| crystal | symmetry | system | theory | remark | result | experimental value |
|---|---|---|---|---|---|---|
| CoPtGeSi | Pmn2_1 | (100) surface, 7.0 Å thick film | optB86b-vdW | - | density of states within about 0.2 eV of the Fermi level 0.659 states/eV per atom | - |
| β-Ge3N4 | P63/m | neutral H interstitial, 28-atom cell | DFT (PBEsol) | - | largest shift of a host atom 0.296 Å | - |
| aurostibite (AuSb2) | - | (001) surface, 6.8 Å thick film | DFT (PBE) | doubtful: the cells may differ in a second way, such as a distortion that only some of them made, so their differences needn't come from the stated change | work function 4.53 eV | - |
| Au-Cu-Sn compound AuCu3Sn4 | P-3m1 | point defect Fe_Cu (next to 1 Au, 1 Cu and 6 Sn), 1 in every 12 substituted | DFT (PBEsol) | - | lattice constant a 4.149 Å; lattice constant c 10.28 Å; mean distance from the doped site to its 8 nearest neighbours 2.614 Å; change in volume per atom -0.747 % | - |
| Ti-Nb-Li compound TiNbLi2 | P4/mmm | - | r2SCAN meta-GGA | - | volume 15.4 Å³/atom | - |
| barium lanthanum niobium oxide Ba2LaNbO6 | C2/m | point defect O_i^0, 30-atom supercell, elemental reference states | DFT (PBE) | - | defect formation energy 0.54 eV | - |
| InGaSb2 | Cm | (010) surface, 5.8 Å film | DFT (PBE) | doubtful | density of states within about 0.2 eV of the Fermi level 0.409 states/eV per atom | - |
| In4AsP3 | P-43m | - | DFT (PBE) | - | density 4.783 g/cm³; mean distance to the nearest neighbour 2.598 Å; lattice constant a 6.016 Å; mean distance from P to its 4 nearest neighbours 2.591 Å; mean distance from As to its 4 nearest neighbours 2.648 Å | - |
| HgZnS2 | P3m1 | (11-20) surface, 7.9 Å film | DFT (PBE) | doubtful: it includes the strain energy of another functional's geometry | surface energy 0.16 J/m2 | - |
| Al-Cu compound Al2Cu | - | film with its surfaces parallel to the (100) planes, ca. 9 Å thick, outermost aluminum exchanged for cobalt | r2SCAN meta-GGA | - | net moment 0.26 μB/atom | - |
| Sb2SeTe2 | - | point defect P_Se in a sheet, 1 in every 7 substituted | DFT (PBE) | - | lattice constant a 4.211 Å; height between the outermost atoms 7.339 Å; mean distance from the doped site to its 3 nearest neighbours 2.651 Å; change in area per atom -1.068 % | - |
| Mg2SiO4 | Fd-3m | neutral Mg vacancy, 28-atom cell | DFT (PBEsol) | - | net spin moment of the cell 2 μB; largest spin moment on one atom 0.239 μB | - |
| rutile MgF2 | P4_2/mnm | (100) surface, 9.4 Å thick film | PBEsol+D3 | - | electron affinity 2.91 eV | - |
| 1T-SnSe2 | P-3m1 | 2D slab, N = 2 layers | DFT (PBE) | - | electron affinity 5.06 eV | SnSe2 (P-3m1): electron affinity = 5.18 eV (n-type) |
| Co-Ni-Cu-Al compound CoNiCu2Al6 | P3m1 | (11-20) surface, 4.0 Å thick film | DFT-LDA | - | work function 4.63 eV | - |
| titanium tantalum carbide TiTaC2 | R-3m | point defect V_C^0 (next to 6 Ta), 32-atom supercell, elemental reference states | optB86b-vdW | doubtful: it includes the strain energy of another functional's geometry | defect formation energy 0.65 eV | - |
| sodium manganese chloride Na2MnCl4 | Pbam | - | MACE-MPA-0 (machine-learned potential) | - | energy of formation -1.62 eV/atom | - |
| β-Ga2O3 | C2/m | (100) surface, 11.8 Å film | MACE-MPA-0 (machine-learned potential) | - | surface energy 0.44 J/m2 | - |
| CrNb2CN2 | Immm | - | DFT (PBEsol) | - | net moment 0.33 μB/atom | - |
| Na4Ag4SeSTe2 | I4mm | point defect Se_Ag^0, 24-atom supercell, elemental reference states | r2SCAN meta-GGA | - | defect formation energy 1.23 eV | - |
| GeSi4C | Cm | (010) surface, 5.4 Å thick film | PET-MAD-S 1.6 (machine-learned potential) | - | surface energy 1.46 J/m2 | - |
| Ge7Si | P3m1 | point defect V_Ge^0 (site 1 of 7), 32 atoms/cell | DFT (PBE) | - | mean outward shift of the defect site's first shell of neighbours -0.218 Å; largest shift of a host atom 0.283 Å | - |
| cobalt zinc oxide CoZnO3 | R-3 | point defect Ga_Zn, 1 in every 8 substituted | DFT (PBEsol) | - | lattice constant a 4.889 Å; lattice constant c 13.46 Å; mean distance from the doped site to its 3 nearest neighbours 1.927 Å; change in volume per atom -0.360 % | - |
| aluminum gallium arsenide AlGa5As6 | Cm | (010) surface, 12.2 Å thick film | DFT-LDA | - | electron affinity 4.15 eV | - |
| SnSiGe2O8 | Imm2 | - | DFT (PBEsol) | - | energy of formation -1.97 eV/atom | - |
| zirconium hafnium oxide ZrHf3O8 | Cmmm | (100) surface, 6.8 Å thick film | r2SCAN+D3(BJ)-ATM | - | ionization energy 7.74 eV | - |
| PTaC2 | R3m | (11-20) surface, 15.2 Å thick film | DFT (PBEsol) | doubtful: the cells may differ in a second way, such as a distortion that only some of them made, so their differences needn't come from the stated change | density of states within about 0.2 eV of the Fermi level 0.482 states/eV per atom | - |
| ilmenite MgTiO3 | - | (0001) surface, 4.6 Å thick film | r2SCAN meta-GGA | - | electron affinity 1.25 eV | - |
| HfSiO4 | Cmmm | neutral H interstitial, 24-atom cell, from the pure elements | PW91 | doubtful: it includes the strain energy of another functional's geometry | defect formation energy 1.00 eV | - |
| Mo4S6SeTe | P3m1 | point defect Se_i^0, 36 atoms/cell | PBE+D3(BJ) | - | computed gap between filled and empty levels 0.000 eV | - |
| zirconium oxide ZrO2 | - | film with its surfaces parallel to the (100) planes, thickness t ≈ 9 Å | DFT (PBE) | - | electron affinity 2.25 eV | - |
| ScGeSbTe4 | R3m | - | rVV10 | doubtful | density of states within about 0.4 eV of the Fermi level 0.115 states/eV per atom | - |